| formula | case | method | remark | energy of the transition state less that on the clean surface, both relative to the gas [eV] |
|---|---|---|---|---|
| reaction Rh(MeCp)* → Rh(cyclo[C(CH2)CHCHCHCH])* + H* on Rh(211) precovered with 5.6 O per nm² | slab cell with a surface area of 1.07 nm² | r2SCAN+rVV10//rev-vdW-DF2 | the same calculation in rev-vdW-DF2 missed its lab check on clean surfaces' barriers; the search may have missed a lower arrangement of the layer; the slab's lower magnetic state isn't used; it binds differently on the clean surface | 0.84 |
| reaction Ru(CH2CHCHCH2)(PhEt)* + O* → Ru(CH2CHCHCH2)* + cyclo[C(CH2CH3)CH(O)CHCHCHCH]* on Ru(10-15) precovered with 5.9 O per nm² | 1.69 nm² cell, PhEt: ethylbenzene | r2SCAN+rVV10//rev-vdW-DF2 | the same calculation in rev-vdW-DF2 missed its lab check on clean surfaces' barriers; the layer rearranges into a higher form than its reference, and a lower one may exist; the search may have missed a lower arrangement of the layer; the clean surface's value is doubtful; only an estimate, as no saddle converged; the clean surface's cell may differ in width; it binds differently on the clean surface | 0.96 |
| surface step Ir(acac)3* → Ir(acac)2* + acac* on a slab of Ir(211) carrying 5.5 preadsorbed CH₃ per nm² | 1.82 nm² cell, acac: acetylacetonate | r2SCAN+rVV10//rev-vdW-DF2 | the same calculation in rev-vdW-DF2 missed its lab check on clean surfaces' barriers; the clean surface's value is doubtful | 3.59 |
| reaction MoHCp(CO)3* + O* → MoH(cyclo[CCHCHCHCH])(CO)3* + OH* on Mo(110) precovered with 11.4 O per nm² | slab cell with a surface area of 1.75 nm² | RPBE//rev-vdW-DF2 | the layer has a lower arrangement that the search missed; the barrier may be far too high, as the path may not begin at the reactant's lowest pose; the layer rearranges into a higher form than its reference, and a lower one may exist; the clean surface's cell may differ in width | 3.09 |